| Crystal | Space group | observed | Functional | Result |
|---|---|---|---|---|
| Cm2S3 | Pnma | - | HSE06 | calculated minimum direct band gap 1.32 eV; calculated E_g (with SOC) 1.22 eV |
| C14H28N12O10 | P-1 | - | HSE06 | calculated minimum direct band gap 5.71 eV; calculated E_g (with SOC) 5.69 eV |
| Ti3Fe7O15 | Cc | - | HSE06 | calculated minimum direct band gap 1.33 eV |
| BiMg2CaAs | P3m1 | - | HSE06 | calculated minimum direct band gap 1.20 eV; calculated E_g (with SOC) 0.62 eV; calculated direct gap E_g,dir with spin-orbit coupling included 0.62 eV |
| ZnS | P3m1 | ZnS (phase not stated): band gap 3.8 eV (direct); ZnS (zinc blende, F-43m): band gap 3.7 eV | GW (G0W0 from r2SCAN) | calculated minimum direct band gap 3.68 eV; Z_VBM 0.78; quasiparticle renormalization factor Z at the CBM 0.82; calculated E_g (with SOC) 3.66 eV; calculated direct gap E_g,dir with spin-orbit coupling included 3.66 eV |
| Fe2OF3 | Amm2 | - | HSE06 | calculated minimum direct band gap 3.18 eV |
| Cs3Rb2H5 | C2/m | - | HSE06 | calculated minimum direct band gap 3.31 eV; calculated E_g (with SOC) 3.26 eV |
| SnSr2AsP | P21/m | - | HSE06 | calculated minimum direct band gap 1.08 eV; calculated E_g (with SOC) 0.77 eV; calculated direct gap E_g,dir with spin-orbit coupling included 1.07 eV |